First-principles data

According to DFT-LDA, the (110) surface of TaRuFeAl (space group F-43m) (17.0 Å film) (remark: doubtful: it includes the strain energy of another functional's geometry) has a surface energy per unit area of 3.07 J m-2.